First-principles data

formula	case	functional	remark	O 1s BE (vs. E$_{vac}$ of the adsorbate-free surface, one-point calibration to experiment) [eV]	O 1s binding energy shift relative to the substrate peak [eV]
non-crystalline SiO$_{2}$ carrying 4.1 OH per nm² of surface	surface O atom (bonded to H and Si, and to Hf of the adsorbate; donating an H bond to O; 0.9 Å below the adsorbate-free surface's top heavy atom) beside reacted Hf(NEtMe)4 (turned into C12H33HfN4 (with H from the slab, on O)), adsorption density 0.69 nm⁻²	PBEsol ΔSCF on r²SCAN+rVV10 geometries	its lab check passed, but had no case like this; one small patch, and a learned potential made the glass; the surface is metastable, as it has a lower form; other products may be lower	537.89	-0.27